Simulation summary

Q: What does harmonic transition-state theory on RPBE//rev-vdW-DF2 give for the reaction CF3C(O)O* → CF3CO* + O* on Rh(100)?
A: The log10 of the forward rate constant in s⁻¹ (200 °C) is 0.1, the log10 of the forward rate constant in s⁻¹ (300 °C) is 2.3, the log10 of the forward rate constant in s⁻¹ (400 °C) is 3.8 and the log10 of the backward rate constant in s⁻¹ (300 °C, per site at unit coverages) is 4.8.

Task: estimate the harmonic transition-state theory on r2SCAN+rVV10//rev-vdW-DF2 result for the reaction MoI2* + H* → MoI* + HI* on the Mo(111) surface (remark: the same calculation in rev-vdW-DF2 missed its lab check on barriers).
Answer: log10 of the forward rate constant in s⁻¹ (200 °C, per site at unit coverages) -16.0, log10 of the forward rate constant in s⁻¹ (300 °C, per site at unit coverages) -10.9, log10 of the forward rate constant in s⁻¹ (400 °C, per site at unit coverages) -7.3 and log10 of the backward rate constant in s⁻¹ (300 °C, per site at unit coverages) 12.0

Task: estimate the harmonic transition-state theory on RPBE//rev-vdW-DF2 result for the reaction Ni(acac)2* → Ni(CH3C(O)CHC(CH2)O)(acac)* + H* on Al-terminated NiAl(100) (acac: acetylacetonate).
Answer: log10 of the forward rate constant in s⁻¹ (200 °C) 4.6, log10 of the forward rate constant in s⁻¹ (300 °C) 6.0, log10 of the forward rate constant in s⁻¹ (400 °C) 7.0, log10 of the backward rate constant in s⁻¹ (300 °C, per site at unit coverages) 0.8 and log10 of the reaction probability per collision from the gas (300 °C) 0.0

Task: estimate the harmonic transition-state theory on r2SCAN+rVV10//rev-vdW-DF2 result for the reaction Ir(hfac)(CO)2* → Ir(hfac)(CO)* + CO* on Ir(211) precovered with 2.2 B per nm² (1.82 nm² cell, hfac: hexafluoroacetylacetonate) (remark: the same calculation in rev-vdW-DF2 missed its lab check on clean surfaces' barriers; may be too fast, as any rise to the separated fragments isn't counted).
Answer: log10 of the forward rate constant in s⁻¹ (200 °C) 11.5, log10 of the forward rate constant in s⁻¹ (300 °C) 11.7, log10 of the forward rate constant in s⁻¹ (400 °C) 11.9 and log10 of the reaction probability per collision from the gas (300 °C) 0.0

Q: What does harmonic transition-state theory on RPBE//rev-vdW-DF2 give for Ru(acac)(CO)2_ad → Ru(acac)(CO)_ad + CO_ad on ruthenium (0001) (acac: acetylacetonate) (remark: a ligand is bound by another atom than usual)?
A: The log10 of the forward rate constant in s⁻¹ (200 °C) is 13.0, the log10 of the forward rate constant in s⁻¹ (300 °C) is 13.1 and the log10 of the forward rate constant in s⁻¹ (400 °C) is 13.1.